Computed values

* ordered Cd0.2Hg0.4Zn0.4Se (space group R3m, rhombohedral): r²SCAN+SOC theoretical bandgap energy 0.19 eV
* HgZn4S3Se2 (space group R3m): r2SCAN meta-GGA theoretical bandgap energy 0.68 eV
* Pt3Si3Ti2Zr (space group P3m1, trigonal), -1% (0001) biaxial strain: HSE06 hybrid DFT theoretical bandgap energy 1.73 eV
* ordered HgS0.5Se0.5 (space group P3m1, trigonal): CAM-B3LYP theoretical bandgap energy 2.48 eV
* potassium nitrite (space group Cm, monoclinic): HSE06 hybrid DFT theoretical bandgap energy 4.52 eV
* HgMg2STe2 (space group Imm2, orthorhombic): r2SCAN meta-GGA theoretical bandgap energy 1.36 eV
* B2CuPt (space group I-4m2, tetragonal), 4.5 GPa: HISS+SOC theoretical bandgap energy 0.00 eV
* Ca2CuPd (space group Fm-3m, cubic): DFT (PBEsol) theoretical bandgap energy 0.00 eV
* ordered Mg0.25Cd0.75Se0.5Te0.5 (space group Amm2, orthorhombic): MS0 theoretical bandgap energy 1.17 eV
* Au2InPdSb2 (space group R3m, rhombohedral): HSE06 hybrid DFT theoretical bandgap energy 0.00 eV
* AgPF6 (space group Fm-3m): optB88-vdW theoretical bandgap energy 3.08 eV
* ordered Hg0.5Mg0.5Se (space group Pmc2_1, orthorhombic): mBJ theoretical bandgap energy 1.70 eV
* Nb2SSe5Sn (space group P3m1, trigonal): DFT-LDA theoretical bandgap energy 0.00 eV
* ordered Si0.125Ge0.875O2 (space group P1, triclinic): CAM-B3LYP+SOC theoretical bandgap energy 8.64 eV
* CaPt3SrZn (space group R3m, rhombohedral), 15 GPa: HSE06 hybrid DFT theoretical bandgap energy 0.00 eV
* MgS3Sr2 (space group P-3m1, trigonal), at the lattice parameters of Ca2MgS3: HSE06 hybrid DFT theoretical bandgap energy 3.05 eV
* HfTaTi2N4 (space group Pmm2): optB86b-vdW theoretical bandgap energy 0.00 eV
* RuRhPtAl3 (space group Amm2), +3% biaxial strain in the (001) plane: vdW-DF-cx theoretical bandgap energy 0.00 eV
* MoPdTi2 (space group Fm-3m, cubic): HSE06 hybrid DFT theoretical bandgap energy 0.00 eV
* ordered PbSnSe0.5STe0.5 (space group Cm, monoclinic): HISS theoretical bandgap energy 0.75 eV
* RhS6Sc3 (space group R-3, rhombohedral): PBEsol+DMFT theoretical bandgap energy 0.86 eV
* NiPtS4 (space group C2/m, monoclinic): revTPSS theoretical bandgap energy 0.00 eV
* CaF6Mn (space group R-3, rhombohedral), -4.5% axial strain along [0001] at fixed cross-section: PBEsol+DMFT theoretical bandgap energy 3.31 eV
* VOs (space group Pm-3m): HSE06 hybrid DFT theoretical bandgap energy 0.00 eV